When LuTlS2 (R-3m) is calculated with HSEsol, the theoretical band gap is 1.7 eV. When a sheet of SnSe (P21/m) (2 layers) is calculated with DFT (LDA) (remark: doubtful: the cells may differ in a second way, such as a distortion that only some of them made, so their differences needn't come from the stated change), the cleavage energy E_cl is 0.4 J/m^2. When the (10-10) surface of Pt3GeBi5 (P31m) (22.7 Å film) is calculated with AM05, the density of states within about 0.2 eV of the Fermi energy is 0.439 states/eV per atom. We ran hybrid DFT (HSE06) on a P substitutional on S (site 2 of 3) in orthorhombic Cu3AsS4 (substitution level 1/16) (remark: doubtful: it includes the strain energy of another functional's geometry) and found that its substitutional energy is 1.5 eV. We ran BEEF-vdW on TiTaCo2Al2Ni2 (Cm) (remark: doubtful: it includes the strain energy of another functional's geometry) and found that its energy of mixing ΔE_mix (reference states: TiTaCo2Al4 and TiTaCo2Ni4, both in space group Pmm2) is -16.65 meV/atom. When a neutral Nb-on-Te antisite (site 4 of 8) in NbW2MoTe8 (P3m1) (36-atom cell) is calculated with r2SCAN+rVV10, the density of states within about 0.4 eV of the Fermi energy is 0.320 states/eV per atom. When a neutral O vacancy in YMn7O12 (Im-3) (40-atom cell, from the pure elements) is calculated with hybrid DFT (HSE06) (remark: not the ground state; doubtful: it includes the strain energy of another functional's geometry), the ΔE_f is 2.5 eV. We ran DFT (r2SCAN) on a Ta substitutional on Nb in orthorhombic perovskite KNbO3 (substitution level 1/8) and found that its substitutional energy is -0.7 eV. When a neutral Ir vacancy in La4IrPdTe2 (P2/m) (32-atom cell) is calculated with DFT (r2SCAN), the average outward movement of the atoms coordinating the defect site is 0.178 Å and the largest host-atom relaxation distance is 0.202 Å. We ran DFT (PBEsol) on a neutral Al monovacancy (next to 9 Al, 1 Rh and 1 Ru) in RuRhAl12 (Amm2) (28 atoms per supercell, pure elements as reference) and found that its ΔE_f is 0.7 eV. We ran DFT (r2SCAN) on a Pd substitutional on Ir (next to 4 Ir, 6 Ta and 2 W) in Ta3WIr4 (Pmmm) (substitution level 1/16) and found that its density of states within about 0.4 eV of the Fermi energy is 0.588 states/eV per atom. When a Mo substitutional on Cu in delafossite CuInO2 (substitution level 1/7) is calculated with WC (remark: doubtful: the moment doesn't fit the electron count, so bands are partly filled on this k-mesh), the net spin magnetization integrated over the cell is 4.603 μB and the maximum site-projected spin moment is 3.438 μB. When the (11-20) surface of CoCuAl3 (R3m) (4.1 Å film) is calculated with DFT (r2SCAN), the density of states within about 0.2 eV of the Fermi energy is 0.368 states/eV per atom, the spin polarization near E_F is -20.35 % and the maximum site-projected spin moment is 1.883 μB. We ran PET-MAD-S 1.6 (machine-learned potential) on a neutral Mo monovacancy (8-fold site) in WMoSTe3 (Pm) (24 atoms per supercell, pure elements as reference) (remark: doubtful: it includes the strain energy of another functional's geometry) and found that its ΔE_f is 2.2 eV. When the (10-10) surface of Sr2PtIn6 (P-3m1) (22.8 Å film) is calculated with DFT (r2SCAN), the mean distance to the closest neighbouring atom is 2.928 Å, the height difference between the highest and lowest nuclei in the film is 20.78 Å and the shortest interatomic distance is 2.752 Å. When the (010) surface of MgZn3SeTe3 (Cm) (6.4 Å film) is calculated with hybrid DFT (HSE06), the theoretical band gap is 3.0 eV.